Calculated properties

We ran PBE on a barium monosilicide(100) slab in Cmcm (5.0 Å slab) and found that its nearest-neighbor distance averaged over all atoms is 2.812 Å, its geometric slab thickness excluding atomic radii is 3.366 Å and its shortest interatomic distance is 2.433 Å.

When the (110) surface of Al in Fm-3m (5.7 Å film) is calculated with PBEsol, the nearest-neighbor distance averaged over all atoms is 2.798 Å, the geometric slab thickness excluding atomic radii is 4.180 Å and the shortest interatomic distance is 2.798 Å.

When a delta-hafnium mononitride(001) slab (9.0 Å slab) is calculated with PBEsol, the nearest-neighbor distance averaged over all atoms is 2.172 Å, the geometric slab thickness excluding atomic radii is 6.819 Å and the shortest interatomic distance is 2.096 Å.

We ran PBEsol on the (100) surface of V3RuCo2Si3 in Imm2 (7.7 Å film) and found that its nearest-neighbor distance averaged over all atoms is 2.266 Å, its geometric slab thickness excluding atomic radii is 6.006 Å and its shortest interatomic distance is 2.166 Å.

When the (110) surface of Cr in Im-3m (6.0 Å film) is calculated with PBEsol (remark: doubtful), the nearest-neighbor distance averaged over all atoms is 2.389 Å, the geometric slab thickness excluding atomic radii is 3.860 Å and the shortest interatomic distance is 2.389 Å.

We ran PBEsol on a WZ indium(III) arsenide(10-10) slab (3.7 Å slab) and found that its nearest-neighbor distance averaged over all atoms is 2.600 Å, its geometric slab thickness excluding atomic radii is 2.030 Å and its shortest interatomic distance is 2.600 Å.

When an Al2AgCo(110) slab in P4/mmm (8.1 Å slab) is calculated with PBEsol, the nearest-neighbor distance averaged over all atoms is 2.488 Å, the geometric slab thickness excluding atomic radii is 6.207 Å and the shortest interatomic distance is 2.328 Å.

When a sheet of MoSeTe in P21/m (1 ML) is calculated with PBE+D3(BJ), the nearest-neighbor distance averaged over all atoms is 2.607 Å, the thickness d from the bottommost to the topmost atom is 3.733 Å, the cell parameter a is 3.246 Å and the unit-cell parameter b is 6.290 Å.

We ran PBE on the (11-20) surface of Y2C electride in R-3m (3.6 Å film) and found that its nearest-neighbor distance averaged over all atoms is 2.229 Å, its geometric slab thickness excluding atomic radii is 1.936 Å and its shortest interatomic distance is 2.229 Å.

When a titanium orthosilicate(010) slab in Cmmm (9.5 Å slab) is calculated with PBEsol, the nearest-neighbor distance averaged over all atoms is 1.826 Å, the geometric slab thickness excluding atomic radii is 8.660 Å and the shortest interatomic distance is 1.720 Å.

When a HfSiC2(11-20) slab in P63mc (5.0 Å slab) is calculated with PBEsol, the nearest-neighbor distance averaged over all atoms is 1.913 Å, the geometric slab thickness excluding atomic radii is 3.637 Å and the shortest interatomic distance is 1.802 Å.

We ran r2SCAN on a theta-tantalum mononitride(11-20) slab in P-6m2 (7.3 Å slab) and found that its nearest-neighbor distance averaged over all atoms is 2.144 Å, its geometric slab thickness excluding atomic radii is 5.704 Å and its shortest interatomic distance is 2.055 Å.

We ran PBEsol on a GaPN2O(010) slab in Cm (17.6 Å slab) and found that its nearest-neighbor distance averaged over all atoms is 1.645 Å, its geometric slab thickness excluding atomic radii is 17.91 Å and its shortest interatomic distance is 1.530 Å.

We ran PBE on a fluorite cadmium(II) fluoride(111) slab (9.5 Å slab) and found that its nearest-neighbor distance averaged over all atoms is 2.379 Å, its geometric slab thickness excluding atomic radii is 7.975 Å and its shortest interatomic distance is 2.378 Å.

We ran PBE on the (100) surface of CsLiTeO4 in I-4 (12.1 Å film) and found that its nearest-neighbor distance averaged over all atoms is 2.013 Å, its geometric slab thickness excluding atomic radii is 10.99 Å and its shortest interatomic distance is 1.826 Å.

We ran r2SCAN on a monoclinic silver(I) carbonate(001) slab (9.8 Å slab) and found that its nearest-neighbor distance averaged over all atoms is 1.572 Å, its geometric slab thickness excluding atomic radii is 8.738 Å and its shortest interatomic distance is 1.275 Å.

When a ZnHgCdS3(010) slab in Cm (8.1 Å slab) is calculated with PBE, the nearest-neighbor distance averaged over all atoms is 2.384 Å, the geometric slab thickness excluding atomic radii is 6.554 Å and the shortest interatomic distance is 2.281 Å.

We ran PBEsol on a beta-yttrium pyrosilicate(110) slab (5.4 Å slab) and found that its nearest-neighbor distance averaged over all atoms is 1.740 Å, its geometric slab thickness excluding atomic radii is 4.161 Å and its shortest interatomic distance is 1.631 Å.

We ran PBEsol on a ZnCd2MgS4(010) slab in Cm (10.0 Å slab) and found that its nearest-neighbor distance averaged over all atoms is 2.377 Å, its geometric slab thickness excluding atomic radii is 8.610 Å and its shortest interatomic distance is 2.241 Å.

We ran PBE on the (010) surface of FeNiB2 in Pmn21 (5.2 Å film) (remark: doubtful) and found that its nearest-neighbor distance averaged over all atoms is 1.918 Å, its geometric slab thickness excluding atomic radii is 4.047 Å and its shortest interatomic distance is 1.803 Å.

We ran PBEsol on a B2 AlIr(110) slab (10.6 Å slab) and found that its nearest-neighbor distance averaged over all atoms is 2.539 Å, its geometric slab thickness excluding atomic radii is 8.713 Å and its shortest interatomic distance is 2.486 Å.

When an alpha-PbMgNa2(10-10) slab (4.5 Å slab) is calculated with PBE, the nearest-neighbor distance averaged over all atoms is 2.955 Å, the geometric slab thickness excluding atomic radii is 2.975 Å and the shortest interatomic distance is 2.754 Å.

We ran PBEsol on a SnMg2SiN4(100) slab in I-4 (9.4 Å slab) and found that its nearest-neighbor distance averaged over all atoms is 1.865 Å, its geometric slab thickness excluding atomic radii is 8.605 Å and its shortest interatomic distance is 1.728 Å.

When a molybdenum phosphide(11-20) slab in P-6m2 (11.2 Å slab) is calculated with PBEsol, the nearest-neighbor distance averaged over all atoms is 2.408 Å, the geometric slab thickness excluding atomic radii is 9.894 Å and the shortest interatomic distance is 2.357 Å.

We ran PBE on a titanium monosilicide(010) slab in Cmmm (12.6 Å slab) and found that its nearest-neighbor distance averaged over all atoms is 2.641 Å, its geometric slab thickness excluding atomic radii is 10.61 Å and its shortest interatomic distance is 2.640 Å.

When a SnGe2Te3(010) slab in Cm (6.5 Å slab) is calculated with PBE, the nearest-neighbor distance averaged over all atoms is 2.749 Å, the geometric slab thickness excluding atomic radii is 4.250 Å and the shortest interatomic distance is 2.568 Å.

When an Ag3Li(100) slab in I4/mmm (8.0 Å slab) is calculated with PBEsol, the nearest-neighbor distance averaged over all atoms is 2.753 Å, the geometric slab thickness excluding atomic radii is 6.043 Å and the shortest interatomic distance is 2.716 Å.

When a MoTi(100) slab in Cmmm (11.1 Å slab) is calculated with PBE, the nearest-neighbor distance averaged over all atoms is 2.624 Å, the geometric slab thickness excluding atomic radii is 9.408 Å and the shortest interatomic distance is 2.571 Å.

We ran PBE on an eta-Sn4Au(001) slab in Ccce (6.6 Å slab) and found that its nearest-neighbor distance averaged over all atoms is 2.741 Å, its geometric slab thickness excluding atomic radii is 4.790 Å and its shortest interatomic distance is 2.725 Å.

When a (110) film of Ni2Fe3 (parent-cubic {321} orientation, thickness of about 8 Å, with replacement of the outermost iron by manganese) is calculated with PBEsol, the nearest-neighbor distance averaged over all atoms is 2.359 Å, the thickness d from the bottommost to the topmost atom is 6.783 Å and the nearest-neighbour separation between a substitutional atom and the host film is 2.352 Å.

When a TaTiCN(11-20) slab in R3m (7.7 Å slab) is calculated with PBEsol, the nearest-neighbor distance averaged over all atoms is 2.069 Å, the geometric slab thickness excluding atomic radii is 6.201 Å and the shortest interatomic distance is 1.995 Å.

We ran PBE on a LiMgP(10-10) slab in P-62m (5.7 Å slab) and found that its nearest-neighbor distance averaged over all atoms is 2.481 Å, its geometric slab thickness excluding atomic radii is 4.134 Å and its shortest interatomic distance is 2.431 Å.